Relaxed structures from a DFT study of MeOH adsorbed on bare anatase TiO2(001)

They can include metastable forms and reference structures, such as a clean host or a free molecule. Learned potentials proposed many of the starting structures, and made any amorphous part.

A slab (CH4O73Ti36), relaxed in r2SCAN+rVV10 with the first 54 atoms held:
114
Lattice="11.3252 0 0 0 11.3252 0 0 0 25" pbc="T T F"
O 3.769 2.027 5
O 7.544 2.027 5
O 11.319 2.027 5
O 3.769 5.802 5
O 7.544 5.802 5
O 11.319 5.802 5
O 3.769 9.577 5
O 7.544 9.577 5
O 11.319 9.577 5
Ti 3.769 3.681 5.552
Ti 7.544 3.681 5.552
Ti 11.319 3.681 5.552
Ti 3.769 7.456 5.552
Ti 7.544 7.456 5.552
Ti 11.319 7.456 5.552
Ti 3.769 11.231 5.552
Ti 7.544 11.231 5.552
Ti 11.319 11.231 5.552
O 1.882 0.134 5.915
O 5.657 0.134 5.915
O 9.432 0.134 5.915
O 1.882 3.909 5.915
O 5.657 3.909 5.915
O 9.432 3.909 5.915
O 1.882 7.684 5.915
O 5.657 7.684 5.915
O 9.432 7.684 5.915
O 3.769 3.637 7.476
O 7.544 3.637 7.476
O 11.319 3.637 7.476
O 3.769 7.412 7.476
O 7.544 7.412 7.476
O 11.319 7.412 7.476
O 3.769 11.187 7.476
O 7.544 11.187 7.476
O 11.319 11.187 7.476
Ti 1.881 3.761 7.87
Ti 5.657 3.761 7.87
Ti 9.432 3.761 7.87
Ti 1.881 7.536 7.87
Ti 5.657 7.536 7.87
Ti 9.432 7.536 7.87
Ti 1.881 11.311 7.87
Ti 5.657 11.311 7.87
Ti 9.432 11.311 7.87
O 1.881 1.839 8.29
O 5.657 1.839 8.29
O 9.432 1.839 8.29
O 1.881 5.614 8.29
O 5.657 5.614 8.29
O 9.432 5.614 8.29
O 1.881 9.389 8.29
O 5.657 9.389 8.29
O 9.432 9.389 8.29
O 1.882 3.724 9.859
O 5.719 3.729 9.872
O 9.367 3.728 9.874
O 1.881 7.497 9.859
O 5.65 7.507 9.851
O 9.438 7.505 9.852
O 1.887 11.284 9.86
O 5.623 11.277 9.852
O 9.464 11.275 9.851
Ti 1.885 1.878 10.291
Ti 5.699 1.867 10.276
Ti 9.391 1.861 10.281
Ti 1.88 5.647 10.286
Ti 5.692 5.64 10.288
Ti 9.389 5.636 10.29
Ti 1.884 9.427 10.267
Ti 5.632 9.413 10.25
Ti 9.459 9.409 10.25
O 7.545 9.362 10.628
O 7.541 1.68 10.662
O 3.789 1.781 10.691
O 11.307 1.776 10.682
O 3.774 5.513 10.676
O 11.308 5.511 10.679
O 7.542 5.661 10.714
O 0.008 9.297 10.657
O 3.759 9.295 10.659
O 1.883 1.993 12.246
O 1.879 5.771 12.245
O 5.661 5.842 12.233
O 9.417 5.827 12.242
O 5.654 9.533 12.2
O 9.439 9.524 12.198
O 1.883 9.576 12.227
O 9.381 1.92 12.251
O 5.717 1.958 12.266
Ti 7.546 9.455 12.525
Ti 3.785 1.787 12.597
Ti 11.303 1.773 12.588
Ti 3.779 5.557 12.587
Ti 11.303 5.552 12.586
Ti 0.004 9.336 12.589
Ti 3.762 9.342 12.591
Ti 7.531 1.511 12.71
Ti 7.538 6.09 12.723
O 3.786 0.124 13.138
O 11.307 0.114 13.146
O 3.804 3.891 13.118
O 11.277 3.883 13.123
O 0.005 7.686 13.14
O 3.757 7.694 13.143
O 7.545 7.813 13.293
O 7.563 11.16 13.277
H 7.452 4.08 14.219
O 7.505 5.072 14.159
O 7.632 2.478 14.276
H 9.529 2.906 14.972
C 8.659 2.298 15.243
H 8.949 1.245 15.306
H 8.287 2.627 16.215

A slab (CH4O73Ti36), relaxed in r2SCAN+rVV10 with the first 54 atoms held:
114
Lattice="11.3252 0 0 0 11.3252 0 0 0 25" pbc="T T F"
O 3.769 2.027 5
O 7.544 2.027 5
O 11.319 2.027 5
O 3.769 5.802 5
O 7.544 5.802 5
O 11.319 5.802 5
O 3.769 9.577 5
O 7.544 9.577 5
O 11.319 9.577 5
Ti 3.769 3.681 5.552
Ti 7.544 3.681 5.552
Ti 11.319 3.681 5.552
Ti 3.769 7.456 5.552
Ti 7.544 7.456 5.552
Ti 11.319 7.456 5.552
Ti 3.769 11.231 5.552
Ti 7.544 11.231 5.552
Ti 11.319 11.231 5.552
O 1.882 0.134 5.915
O 5.657 0.134 5.915
O 9.432 0.134 5.915
O 1.882 3.909 5.915
O 5.657 3.909 5.915
O 9.432 3.909 5.915
O 1.882 7.684 5.915
O 5.657 7.684 5.915
O 9.432 7.684 5.915
O 3.769 3.637 7.476
O 7.544 3.637 7.476
O 11.319 3.637 7.476
O 3.769 7.412 7.476
O 7.544 7.412 7.476
O 11.319 7.412 7.476
O 3.769 11.187 7.476
O 7.544 11.187 7.476
O 11.319 11.187 7.476
Ti 1.881 3.761 7.87
Ti 5.657 3.761 7.87
Ti 9.432 3.761 7.87
Ti 1.881 7.536 7.87
Ti 5.657 7.536 7.87
Ti 9.432 7.536 7.87
Ti 1.881 11.311 7.87
Ti 5.657 11.311 7.87
Ti 9.432 11.311 7.87
O 1.881 1.839 8.29
O 5.657 1.839 8.29
O 9.432 1.839 8.29
O 1.881 5.614 8.29
O 5.657 5.614 8.29
O 9.432 5.614 8.29
O 1.881 9.389 8.29
O 5.657 9.389 8.29
O 9.432 9.389 8.29
O 1.907 7.503 9.849
O 9.401 7.504 9.847
O 1.869 3.725 9.861
O 5.657 3.72 9.857
O 9.443 3.724 9.863
O 5.653 7.502 9.858
O 1.866 11.277 9.861
O 5.661 11.28 9.857
O 9.445 11.277 9.86
Ti 1.852 1.876 10.288
Ti 5.663 1.874 10.282
Ti 9.466 1.876 10.287
Ti 1.875 5.649 10.273
Ti 5.655 5.648 10.271
Ti 9.429 5.651 10.272
Ti 1.884 9.42 10.268
Ti 5.655 9.427 10.271
Ti 9.421 9.42 10.268
O 11.316 5.573 10.643
O 3.765 1.746 10.677
O 7.56 1.753 10.688
O 11.32 1.762 10.702
O 3.773 5.503 10.663
O 7.534 5.505 10.66
O 3.77 9.306 10.664
O 7.536 9.305 10.665
O 11.316 9.262 10.653
O 5.659 2.015 12.242
O 1.894 5.836 12.213
O 5.653 5.797 12.231
O 9.409 5.851 12.207
O 1.883 9.543 12.224
O 9.425 9.54 12.221
O 5.651 9.587 12.229
O 1.867 2.008 12.254
O 9.46 1.995 12.276
Ti 3.767 1.792 12.584
Ti 7.555 1.788 12.598
Ti 3.766 5.571 12.578
Ti 7.542 5.569 12.581
Ti 11.311 5.666 12.582
Ti 3.77 9.341 12.588
Ti 7.537 9.347 12.592
Ti 11.314 9.324 12.565
Ti 11.318 1.726 12.699
O 11.315 0.009 13.088
O 7.557 3.916 13.141
O 3.78 7.691 13.149
O 3.748 0.145 13.175
O 7.549 0.133 13.158
O 3.75 3.916 13.158
O 11.299 4.051 13.152
O 7.522 7.7 13.157
O 11.317 7.688 13.205
O 0.44 1.881 14.783
H 2.054 3.206 14.839
H 0.774 0.994 14.966
C 1.224 2.883 15.469
H 0.565 3.725 15.652
H 1.579 2.466 16.411

A slab (CH4O73Ti36), relaxed in r2SCAN+rVV10 with the first 54 atoms held:
114
Lattice="11.3252 0 0 0 11.3252 0 0 0 25" pbc="T T F"
O 3.769 2.027 5
O 7.544 2.027 5
O 11.319 2.027 5
O 3.769 5.802 5
O 7.544 5.802 5
O 11.319 5.802 5
O 3.769 9.577 5
O 7.544 9.577 5
O 11.319 9.577 5
Ti 3.769 3.681 5.552
Ti 7.544 3.681 5.552
Ti 11.319 3.681 5.552
Ti 3.769 7.456 5.552
Ti 7.544 7.456 5.552
Ti 11.319 7.456 5.552
Ti 3.769 11.231 5.552
Ti 7.544 11.231 5.552
Ti 11.319 11.231 5.552
O 1.882 0.134 5.915
O 5.657 0.134 5.915
O 9.432 0.134 5.915
O 1.882 3.909 5.915
O 5.657 3.909 5.915
O 9.432 3.909 5.915
O 1.882 7.684 5.915
O 5.657 7.684 5.915
O 9.432 7.684 5.915
O 3.769 3.637 7.476
O 7.544 3.637 7.476
O 11.319 3.637 7.476
O 3.769 7.412 7.476
O 7.544 7.412 7.476
O 11.319 7.412 7.476
O 3.769 11.187 7.476
O 7.544 11.187 7.476
O 11.319 11.187 7.476
Ti 1.881 3.761 7.87
Ti 5.657 3.761 7.87
Ti 9.432 3.761 7.87
Ti 1.881 7.536 7.87
Ti 5.657 7.536 7.87
Ti 9.432 7.536 7.87
Ti 1.881 11.311 7.87
Ti 5.657 11.311 7.87
Ti 9.432 11.311 7.87
O 1.881 1.839 8.29
O 5.657 1.839 8.29
O 9.432 1.839 8.29
O 1.881 5.614 8.29
O 5.657 5.614 8.29
O 9.432 5.614 8.29
O 1.881 9.389 8.29
O 5.657 9.389 8.29
O 9.432 9.389 8.29
O 1.908 7.504 9.849
O 9.4 7.504 9.847
O 1.865 3.724 9.862
O 5.657 3.72 9.857
O 9.447 3.724 9.863
O 5.652 7.502 9.858
O 1.868 11.277 9.86
O 5.659 11.281 9.857
O 9.443 11.277 9.86
Ti 1.853 1.875 10.287
Ti 5.662 1.875 10.283
Ti 9.466 1.876 10.287
Ti 1.874 5.649 10.273
Ti 5.655 5.648 10.27
Ti 9.43 5.651 10.272
Ti 1.884 9.42 10.268
Ti 5.653 9.427 10.271
Ti 9.419 9.42 10.268
O 11.316 5.577 10.644
O 3.763 1.751 10.679
O 7.561 1.754 10.689
O 11.32 1.754 10.703
O 3.773 5.501 10.661
O 7.534 5.503 10.66
O 3.769 9.307 10.665
O 7.534 9.305 10.664
O 11.316 9.261 10.652
O 5.66 2.016 12.242
O 1.896 5.843 12.211
O 5.653 5.8 12.231
O 9.408 5.851 12.207
O 1.881 9.548 12.224
O 9.423 9.535 12.219
O 5.65 9.591 12.229
O 1.863 2.003 12.257
O 9.463 2 12.277
Ti 3.766 1.798 12.587
Ti 7.556 1.791 12.598
Ti 3.766 5.572 12.576
Ti 7.542 5.569 12.581
Ti 11.311 5.676 12.584
Ti 3.769 9.346 12.59
Ti 7.535 9.347 12.592
Ti 11.313 9.323 12.563
Ti 11.32 1.716 12.697
O 11.297 -0.001 13.093
O 7.555 3.916 13.14
O 7.552 0.136 13.159
O 3.751 0.152 13.179
O 3.749 3.917 13.153
O 11.31 4.064 13.16
O 3.78 7.698 13.151
O 7.52 7.701 13.157
O 11.317 7.689 13.209
O 0.419 1.871 14.79
H 1.469 3.611 14.855
H 0.533 0.945 15.036
H 2.384 2.184 15.408
C 1.418 2.692 15.428
H 1.118 2.887 16.458

A slab (CH4O73Ti36), relaxed in r2SCAN+rVV10 with the first 54 atoms held:
114
Lattice="11.3252 0 0 0 11.3252 0 0 0 25" pbc="T T F"
O 3.769 2.027 5
O 7.544 2.027 5
O 11.319 2.027 5
O 3.769 5.802 5
O 7.544 5.802 5
O 11.319 5.802 5
O 3.769 9.577 5
O 7.544 9.577 5
O 11.319 9.577 5
Ti 3.769 3.681 5.552
Ti 7.544 3.681 5.552
Ti 11.319 3.681 5.552
Ti 3.769 7.456 5.552
Ti 7.544 7.456 5.552
Ti 11.319 7.456 5.552
Ti 3.769 11.231 5.552
Ti 7.544 11.231 5.552
Ti 11.319 11.231 5.552
O 1.882 0.134 5.915
O 5.657 0.134 5.915
O 9.432 0.134 5.915
O 1.882 3.909 5.915
O 5.657 3.909 5.915
O 9.432 3.909 5.915
O 1.882 7.684 5.915
O 5.657 7.684 5.915
O 9.432 7.684 5.915
O 3.769 3.637 7.476
O 7.544 3.637 7.476
O 11.319 3.637 7.476
O 3.769 7.412 7.476
O 7.544 7.412 7.476
O 11.319 7.412 7.476
O 3.769 11.187 7.476
O 7.544 11.187 7.476
O 11.319 11.187 7.476
Ti 1.881 3.761 7.87
Ti 5.657 3.761 7.87
Ti 9.432 3.761 7.87
Ti 1.881 7.536 7.87
Ti 5.657 7.536 7.87
Ti 9.432 7.536 7.87
Ti 1.881 11.311 7.87
Ti 5.657 11.311 7.87
Ti 9.432 11.311 7.87
O 1.881 1.839 8.29
O 5.657 1.839 8.29
O 9.432 1.839 8.29
O 1.881 5.614 8.29
O 5.657 5.614 8.29
O 9.432 5.614 8.29
O 1.881 9.389 8.29
O 5.657 9.389 8.29
O 9.432 9.389 8.29
O 1.897 7.514 9.844
O 1.939 11.277 9.839
O 9.354 11.276 9.848
O 1.817 3.711 9.873
O 5.646 3.717 9.861
O 9.506 3.716 9.868
O 5.644 7.499 9.867
O 9.433 7.5 9.859
O 5.689 11.295 9.851
Ti 1.888 1.866 10.243
Ti 9.423 1.876 10.246
Ti 5.669 1.875 10.281
Ti 9.487 5.648 10.321
Ti 1.867 5.652 10.304
Ti 5.601 5.651 10.31
Ti 1.916 9.405 10.258
Ti 5.66 9.424 10.27
Ti 9.414 9.408 10.256
O 11.315 1.514 10.627
O 11.318 9.333 10.636
O 3.745 1.762 10.679
O 7.579 1.814 10.695
O 3.765 5.507 10.698
O 7.53 5.499 10.704
O 11.323 5.588 10.701
O 3.791 9.338 10.652
O 7.542 9.268 10.659
O 5.659 1.984 12.228
O 1.919 5.973 12.178
O 1.881 9.602 12.191
O 9.427 9.573 12.205
O 5.688 9.698 12.209
O 1.781 2.04 12.262
O 9.542 2.094 12.27
O 5.613 5.785 12.298
O 9.424 5.839 12.257
Ti 11.317 1.517 12.489
Ti 0.002 9.442 12.543
Ti 3.763 1.835 12.583
Ti 7.567 1.874 12.618
Ti 7.539 5.569 12.584
Ti 7.542 9.361 12.582
Ti 3.793 9.482 12.598
Ti 3.733 5.539 12.725
Ti 0.018 6.033 12.753
O 3.731 3.806 13.026
O 7.512 7.716 13.123
O 3.726 0.195 13.207
O 7.615 0.235 13.177
O 7.551 3.896 13.155
O 3.841 7.887 13.192
O 11.304 11.261 13.213
O 0.011 7.858 13.338
O 0.256 4.914 13.968
H 1.955 5.17 14.504
O 2.83 5.617 14.666
H 1.891 7.457 14.994
C 2.557 6.759 15.502
H 3.506 7.241 15.711
H 2.1 6.402 16.425

A slab (CH4O73Ti36), relaxed in r2SCAN+rVV10 with the first 54 atoms held:
114
Lattice="11.3252 0 0 0 11.3252 0 0 0 25" pbc="T T F"
O 3.769 2.027 5
O 7.544 2.027 5
O 11.319 2.027 5
O 3.769 5.802 5
O 7.544 5.802 5
O 11.319 5.802 5
O 3.769 9.577 5
O 7.544 9.577 5
O 11.319 9.577 5
Ti 3.769 3.681 5.552
Ti 7.544 3.681 5.552
Ti 11.319 3.681 5.552
Ti 3.769 7.456 5.552
Ti 7.544 7.456 5.552
Ti 11.319 7.456 5.552
Ti 3.769 11.231 5.552
Ti 7.544 11.231 5.552
Ti 11.319 11.231 5.552
O 1.882 0.134 5.915
O 5.657 0.134 5.915
O 9.432 0.134 5.915
O 1.882 3.909 5.915
O 5.657 3.909 5.915
O 9.432 3.909 5.915
O 1.882 7.684 5.915
O 5.657 7.684 5.915
O 9.432 7.684 5.915
O 3.769 3.637 7.476
O 7.544 3.637 7.476
O 11.319 3.637 7.476
O 3.769 7.412 7.476
O 7.544 7.412 7.476
O 11.319 7.412 7.476
O 3.769 11.187 7.476
O 7.544 11.187 7.476
O 11.319 11.187 7.476
Ti 1.881 3.761 7.87
Ti 5.657 3.761 7.87
Ti 9.432 3.761 7.87
Ti 1.881 7.536 7.87
Ti 5.657 7.536 7.87
Ti 9.432 7.536 7.87
Ti 1.881 11.311 7.87
Ti 5.657 11.311 7.87
Ti 9.432 11.311 7.87
O 1.881 1.839 8.29
O 5.657 1.839 8.29
O 9.432 1.839 8.29
O 1.881 5.614 8.29
O 5.657 5.614 8.29
O 9.432 5.614 8.29
O 1.881 9.389 8.29
O 5.657 9.389 8.29
O 9.432 9.389 8.29
O 1.819 3.729 9.872
O 5.656 3.724 9.859
O 9.496 3.728 9.874
O 1.888 7.507 9.851
O 5.657 7.497 9.859
O 9.425 7.505 9.852
O 1.915 11.277 9.852
O 5.651 11.284 9.86
O 9.399 11.275 9.851
Ti 1.839 1.867 10.276
Ti 5.653 1.878 10.291
Ti 9.472 1.861 10.281
Ti 1.846 5.64 10.288
Ti 5.658 5.647 10.286
Ti 9.473 5.636 10.29
Ti 1.906 9.413 10.25
Ti 5.654 9.427 10.267
Ti 9.404 9.409 10.25
O 11.318 9.362 10.628
O 11.322 1.679 10.662
O 3.748 1.781 10.691
O 7.556 1.776 10.682
O 3.763 5.513 10.676
O 7.555 5.51 10.678
O 11.321 5.661 10.714
O 3.778 9.295 10.659
O 7.53 9.297 10.657
O 5.655 1.992 12.246
O 1.876 5.842 12.233
O 5.659 5.771 12.245
O 9.446 5.828 12.242
O 1.884 9.533 12.2
O 9.424 9.523 12.198
O 5.655 9.576 12.227
O 9.482 1.921 12.251
O 1.821 1.958 12.267
Ti 11.317 9.455 12.525
Ti 3.753 1.786 12.597
Ti 7.56 1.774 12.588
Ti 3.759 5.557 12.587
Ti 7.56 5.552 12.585
Ti 3.776 9.342 12.591
Ti 7.534 9.336 12.589
Ti 0.007 1.511 12.71
Ti 0 6.09 12.723
O 3.752 0.124 13.138
O 7.556 0.115 13.146
O 3.733 3.891 13.118
O 7.586 3.883 13.124
O 3.781 7.694 13.143
O 7.532 7.686 13.139
O 11.318 7.813 13.293
O 11.3 11.16 13.276
H 0.086 4.079 14.22
O 0.032 5.071 14.159
O 11.23 2.478 14.277
H 9.331 2.909 14.966
C 10.2 2.3 15.24
H 9.909 1.248 15.305
H 10.569 2.63 16.213

A slab (CH4O73Ti36), relaxed in r2SCAN+rVV10 with the first 54 atoms held:
114
Lattice="11.3252 0 0 0 11.3252 0 0 0 25" pbc="T T F"
O 3.769 2.027 5
O 7.544 2.027 5
O 11.319 2.027 5
O 3.769 5.802 5
O 7.544 5.802 5
O 11.319 5.802 5
O 3.769 9.577 5
O 7.544 9.577 5
O 11.319 9.577 5
Ti 3.769 3.681 5.552
Ti 7.544 3.681 5.552
Ti 11.319 3.681 5.552
Ti 3.769 7.456 5.552
Ti 7.544 7.456 5.552
Ti 11.319 7.456 5.552
Ti 3.769 11.231 5.552
Ti 7.544 11.231 5.552
Ti 11.319 11.231 5.552
O 1.882 0.134 5.915
O 5.657 0.134 5.915
O 9.432 0.134 5.915
O 1.882 3.909 5.915
O 5.657 3.909 5.915
O 9.432 3.909 5.915
O 1.882 7.684 5.915
O 5.657 7.684 5.915
O 9.432 7.684 5.915
O 3.769 3.637 7.476
O 7.544 3.637 7.476
O 11.319 3.637 7.476
O 3.769 7.412 7.476
O 7.544 7.412 7.476
O 11.319 7.412 7.476
O 3.769 11.187 7.476
O 7.544 11.187 7.476
O 11.319 11.187 7.476
Ti 1.881 3.761 7.87
Ti 5.657 3.761 7.87
Ti 9.432 3.761 7.87
Ti 1.881 7.536 7.87
Ti 5.657 7.536 7.87
Ti 9.432 7.536 7.87
Ti 1.881 11.311 7.87
Ti 5.657 11.311 7.87
Ti 9.432 11.311 7.87
O 1.881 1.839 8.29
O 5.657 1.839 8.29
O 9.432 1.839 8.29
O 1.881 5.614 8.29
O 5.657 5.614 8.29
O 9.432 5.614 8.29
O 1.881 9.389 8.29
O 5.657 9.389 8.29
O 9.432 9.389 8.29
O 1.946 3.728 9.874
O 5.594 3.729 9.872
O 9.431 3.724 9.859
O 1.875 7.505 9.852
O 5.663 7.507 9.851
O 9.432 7.497 9.859
O 1.849 11.275 9.851
O 5.691 11.277 9.852
O 9.426 11.284 9.86
Ti 1.922 1.861 10.281
Ti 5.614 1.867 10.276
Ti 9.428 1.878 10.291
Ti 1.924 5.636 10.29
Ti 5.621 5.64 10.288
Ti 9.433 5.647 10.286
Ti 1.854 9.409 10.25
Ti 5.681 9.413 10.25
Ti 9.429 9.427 10.267
O 3.768 9.362 10.628
O 3.772 1.679 10.661
O 0.006 1.776 10.682
O 7.524 1.781 10.691
O 0.005 5.511 10.678
O 7.538 5.513 10.676
O 3.772 5.661 10.714
O 7.554 9.295 10.66
O 11.305 9.297 10.657
O 9.431 1.992 12.246
O 1.896 5.827 12.242
O 5.652 5.842 12.233
O 9.434 5.771 12.245
O 1.874 9.523 12.198
O 5.659 9.534 12.2
O 9.43 9.576 12.227
O 1.932 1.921 12.251
O 5.596 1.958 12.266
Ti 3.767 9.456 12.525
Ti 0.01 1.773 12.588
Ti 7.529 1.786 12.597
Ti 0.01 5.552 12.585
Ti 7.534 5.557 12.587
Ti 7.551 9.342 12.591
Ti 11.309 9.335 12.589
Ti 3.782 1.511 12.71
Ti 3.775 6.09 12.723
O 0.006 0.114 13.145
O 7.527 0.124 13.138
O 0.036 3.883 13.123
O 7.509 3.891 13.118
O 7.556 7.694 13.143
O 11.308 7.686 13.139
O 3.768 7.813 13.292
O 3.75 11.16 13.277
H 3.861 4.081 14.22
O 3.808 5.073 14.159
O 3.679 2.478 14.276
H 1.78 2.909 14.965
C 2.649 2.3 15.238
H 2.358 1.248 15.302
H 3.018 2.629 16.212

A slab (CH4O73Ti36), relaxed in r2SCAN+rVV10 with the first 54 atoms held:
114
Lattice="11.3252 0 0 0 11.3252 0 0 0 25" pbc="T T F"
O 3.769 2.027 5
O 7.544 2.027 5
O 11.319 2.027 5
O 3.769 5.802 5
O 7.544 5.802 5
O 11.319 5.802 5
O 3.769 9.577 5
O 7.544 9.577 5
O 11.319 9.577 5
Ti 3.769 3.681 5.552
Ti 7.544 3.681 5.552
Ti 11.319 3.681 5.552
Ti 3.769 7.456 5.552
Ti 7.544 7.456 5.552
Ti 11.319 7.456 5.552
Ti 3.769 11.231 5.552
Ti 7.544 11.231 5.552
Ti 11.319 11.231 5.552
O 1.882 0.134 5.915
O 5.657 0.134 5.915
O 9.432 0.134 5.915
O 1.882 3.909 5.915
O 5.657 3.909 5.915
O 9.432 3.909 5.915
O 1.882 7.684 5.915
O 5.657 7.684 5.915
O 9.432 7.684 5.915
O 3.769 3.637 7.476
O 7.544 3.637 7.476
O 11.319 3.637 7.476
O 3.769 7.412 7.476
O 7.544 7.412 7.476
O 11.319 7.412 7.476
O 3.769 11.187 7.476
O 7.544 11.187 7.476
O 11.319 11.187 7.476
Ti 1.881 3.761 7.87
Ti 5.657 3.761 7.87
Ti 9.432 3.761 7.87
Ti 1.881 7.536 7.87
Ti 5.657 7.536 7.87
Ti 9.432 7.536 7.87
Ti 1.881 11.311 7.87
Ti 5.657 11.311 7.87
Ti 9.432 11.311 7.87
O 1.881 1.839 8.29
O 5.657 1.839 8.29
O 9.432 1.839 8.29
O 1.881 5.614 8.29
O 5.657 5.614 8.29
O 9.432 5.614 8.29
O 1.881 9.389 8.29
O 5.657 9.389 8.29
O 9.432 9.389 8.29
O 1.819 3.729 9.872
O 5.656 3.724 9.859
O 9.497 3.728 9.874
O 1.888 7.507 9.851
O 5.658 7.497 9.859
O 9.425 7.505 9.852
O 1.916 11.277 9.852
O 5.652 11.284 9.86
O 9.399 11.275 9.851
Ti 1.839 1.867 10.276
Ti 5.654 1.878 10.291
Ti 9.473 1.861 10.281
Ti 1.846 5.64 10.288
Ti 5.658 5.647 10.286
Ti 9.474 5.636 10.29
Ti 1.907 9.413 10.25
Ti 5.654 9.427 10.267
Ti 9.404 9.409 10.25
O 11.319 9.362 10.628
O 11.322 1.68 10.662
O 3.749 1.781 10.69
O 7.557 1.776 10.682
O 3.764 5.513 10.676
O 7.556 5.51 10.679
O 11.322 5.662 10.714
O 3.779 9.295 10.659
O 7.531 9.297 10.657
O 5.656 1.992 12.246
O 1.877 5.841 12.233
O 5.66 5.771 12.245
O 9.447 5.828 12.242
O 1.885 9.534 12.2
O 9.424 9.523 12.198
O 5.656 9.576 12.227
O 9.483 1.921 12.252
O 1.822 1.958 12.266
Ti 11.318 9.456 12.525
Ti 3.754 1.786 12.596
Ti 7.561 1.774 12.589
Ti 3.759 5.557 12.587
Ti 7.561 5.552 12.586
Ti 3.776 9.342 12.59
Ti 7.535 9.335 12.589
Ti 0.008 1.511 12.71
Ti 0.001 6.091 12.723
O 3.753 0.124 13.138
O 7.556 0.115 13.146
O 3.734 3.891 13.118
O 7.587 3.884 13.124
O 3.781 7.694 13.142
O 7.533 7.686 13.139
O 11.319 7.813 13.292
O 11.3 11.16 13.277
H 0.09 4.082 14.218
O 0.033 5.074 14.16
O 11.237 2.48 14.275
H 9.343 2.919 14.975
C 10.211 2.306 15.243
H 9.915 1.255 15.308
H 10.585 2.633 16.215
